| Formula | Case | Functional | Remark | Result |
|---|---|---|---|---|
| Si(111) fully capped with H on top Si sites, 7.8 nm⁻² of which have been exchanged for F | one impact of a neutral 50 eV Ar atom, polar angle 0°, aim 0.1 Å from highest Si, trajectory clearing F at 1.6 Å above the top by 0.10 Å and Si at the top by 0.10 Å, T_slab = 0 K | r2SCAN molecular dynamics | the slab is thin for this impact; one trajectory, not a mean | maximum depth d_max of Ar below the topmost host atom (negative above it) -2.11 Å |
| β-Si3N4(0001) with 6.0 NH2 and 6.0 NH per nm², after 6.0 exchanges per nm² of NH2 for F | one impact of a neutral 25 eV Ar atom, incident along the normal, on a line that passes 0.14 Å from H 0.7 Å above the top and 0.53 Å from N 0.2 Å below the top, slab at 0 K | r2SCAN molecular dynamics | one trajectory, not a mean | maximum depth d_max of Ar below the topmost host atom (negative above it) -0.14 Å; minimum projectile–F separation during the impact 2.44 Å; minimum projectile–H separation during the impact 1.39 Å; minimum projectile–N separation during the impact 1.86 Å; minimum projectile–Si separation during the impact 2.43 Å |
| uncovered TiN(100) substrate | one impact of a neutral 35 eV Ar atom, θi = 0°, aim point 0.1 Å off the centre of the largest gap between the top atoms, impact parameters 1.40 Å and 1.58 Å to two N atoms at the top, T = 0 K | PBEsol molecular dynamics | not checked against measurements; one trajectory, not a mean | maximum depth d_max of Ar below the topmost host atom (negative above it) 0.46 Å; maximum recoil energy of any slab atom 6.05 eV |
| fluorinated monoclinic HfO2(-111), with 18.3 F per nm², after 4.6 exchanges per nm² of O for 2 F | one impact of a neutral 25 eV Ar atom, incident along the normal, aimed at a point 0.1 Å from the highest Hf atom, on a line that passes 1.35 Å from F 1.2 Å above the top and 1.67 Å from F 1.0 Å above the top, slab at 0 K | r2SCAN molecular dynamics | one trajectory, not a mean | maximum depth d_max of Ar below the topmost host atom (negative above it) -1.61 Å; minimum projectile–F separation during the impact 1.82 Å; minimum projectile–Hf separation during the impact 1.67 Å |